Computed values

* Hf8BC7 in Fm-3m, NSP calculation: r²SCAN V/N 12.7 A^3/atom
* Cu2ZnGeTeS3 in P1: r²SCAN+rVV10 shear modulus G 34 GPa, modulus of elasticity 88 GPa
* CaMg2As2 in P-3m1: HSE06 calculated direct gap Eg^dir 2.43 eV, calculated Eg^SOC 1.84 eV
* Tl2TeS4 in C2/m: r²SCAN+rVV10 density ρ 5.99 g cm⁻³, energy relative to competing phases 34 meV atom⁻¹, cohesive energy Ec 3.00 eV/atom
* Zr2Se in P6_3/mmc: r²SCAN+rVV10 bulk modulus B 115 GPa
* SrWN3 in C2/c: G0W0 with spin-orbit coupling calculated energy band gap 2.40 eV
* Sn4SI6 in C2/m, (203) surface plane: r²SCAN+rVV10 (remark: may be polar) surface energy γ 0.25 J m⁻²
* Cs2BaP2O6 in R-3m: r²SCAN+rVV10 E_f -2.66 eV/atom